Computed values

Na₂AgSb in Cmcm | r2SCAN and r2SCAN+rVV10 | highest LO frequency of the IR-active modes 218 cm^-1
FeSi₄As₄ in P1 | r2SCAN | highest LO frequency of the IR-active modes 441 cm^-1
CrO₃ in Ama2 | r2SCAN and r2SCAN+rVV10 | highest LO frequency of the IR-active modes 1106 cm^-1
half-Heusler ZrCoSb | r2SCAN | highest LO frequency of the IR-active modes 288 cm^-1
Ag₅CuF₈ in I4̄ | r2SCAN and HSE06 | highest LO frequency of the IR-active modes 460 cm^-1
K₂TiF₅ in Pnma | r2SCAN+U and HSE06 | highest LO frequency of the IR-active modes 640 cm^-1
double perovskite Y₂NiMnO₆ | r2SCAN+U and HSE06 | highest LO frequency of the IR-active modes 697 cm^-1
CoNSe in C2/m | r2SCAN+U+rVV10 and HSE06 | highest LO frequency of the IR-active modes 264 cm^-1
BaMg5As4 in P-3m1 | r2SCAN | highest LO frequency of the IR-active modes 303 cm^-1
CdGa₄Sb₄Se in R3m | r2SCAN and r2SCAN+rVV10 | highest LO frequency of the IR-active modes 254 cm^-1
2H delafossite AgAlO₂ | r2SCAN | highest LO frequency of the IR-active modes 820 cm^-1
CsIn₅S₈ in C2/m | r2SCAN | highest LO frequency of the IR-active modes 349 cm^-1
Sr₂CaS₃ in Immm | r2SCAN and r2SCAN+rVV10 | highest LO frequency of the IR-active modes 317 cm^-1
AgRhS2 in R-3m | r2SCAN | highest LO frequency of the IR-active modes 381 cm^-1
Ca₄AsNSe in I4mm | r2SCAN | highest LO frequency of the IR-active modes 507 cm^-1
LuGaO₃ in P6₃/mmc | r2SCAN | highest LO frequency of the IR-active modes 701 cm^-1
scheelite-type HfGeO₄ | r2SCAN | highest LO frequency of the IR-active modes 830 cm^-1
BaY₂Te₄ in Pnma | r2SCAN and r2SCAN+rVV10 | highest LO frequency of the IR-active modes 202 cm^-1
pyrochlore Dy₂Tc₂O₇ | r2SCAN and HSE06 | highest LO frequency of the IR-active modes 719 cm^-1
Rb₃CoO₂ in Pnma | r2SCAN and HSE06 | highest LO frequency of the IR-active modes 762 cm^-1
CsHoZnSe₃ in Cmcm | r2SCAN and r2SCAN+rVV10 | highest LO frequency of the IR-active modes 246 cm^-1
ZnCN₂ in I4̄2d | r2SCAN | highest LO frequency of the IR-active modes 2233 cm^-1
MgHg3Te4 in I-42m | r2SCAN and r2SCAN+rVV10 | highest LO frequency of the IR-active modes 259 cm^-1
Sr2V2O7 in C2/m | r2SCAN | highest LO frequency of the IR-active modes 965 cm^-1